Computed values

Task: estimate the PBEsol (partly with r²SCAN force constants) + T-matrix and Boltzmann transport result for the N vacancy in c-BN (charge state +3, free-carrier scattering neglected, defect concentration 1 × 10²⁰ cm⁻³, T = 300 K, RTA) (remark: the same calculation in r2SCAN missed its lab check on dopants that give free carriers; the defect's scattering is probably a little low; a lower structure may have been missed; this charge state may not be the stable one).
Answer: phonon frequency (below which 50% of the heat is carried) 6.0 THz and phonon mean free path (below which 50% of the heat is carried) 440 nm

Q: What does r²SCAN+rVV10//rev-vdW-DF2 give for the reaction CH2CC* → CHCC* + H* on Ni-terminated δ-Ni2Si(100) (axes b < a < c) (remark: the same calculation in rev-vdW-DF2 missed its lab check)?
A: The activation barrier from the adsorbed reactant is 0.99 eV.

Task: estimate the LAK on r²SCAN geometries result for an O atom (bonded to 1 Ga and 3 Zn; to 1 Ga and 2 Zn without the defect; 3.55 Å from the defect) at an O vacancy holding one H (charge +1; as H on metal; the missing O was bonded to 1 Ga and 2 Zn; nearest metals Ga at 1.7 Å, Zn at 1.8 Å, Zn at 2.4 Å, Zn at 3.3 Å and Zn at 3.4 Å) in amorphous InGaZnO4 of low density (5.53 g/cm³) (remark: such values missed their lab check; a learned potential made the glass).
Answer: quadrupole coupling C_Q of ¹⁷O 3.98 MHz

Q: What does BEEF-vdW on rev-vdW-DF2 geometries give for an ordered monolayer of the phosphonic acid C12H27O3P (R-PO(OH)2 → RPO3H* + H*, R = dodecyl, H* on a surface anion) on bare monoclinic HfO2(-111) (4.58 molecules per nm², 2 per cell) (remark: this kind of calculation missed its lab check; such changes were mostly too negative; a proton has passed between the heads, so the equation gives their average form)?
A: The change in work function on coating (the step in the vacuum level, with no band bending) is -1.20 eV.